Simulation summary

Q: What does DFT-LDA give for a neutral iridium-site vacancy (V$_{\mathrm{Ir}}$) in RuIr (space group P$\bar{6}$m2) (36-atom cell)?
A: The mean radial displacement of the defect's first coordination shell (positive outward) is -0.039 Å and the max. displacement of host atoms is 0.053 Å.

Task: estimate the DFT (PBE) result for a neutral silicon-site vacancy (V$_{\mathrm{Si}}$) in RbAlSiO$_4$ (space group P6$_3$) (42-atom cell).
Answer: mean radial displacement of the defect's first coordination shell (positive outward) 0.269 Å and max. displacement of host atoms 0.445 Å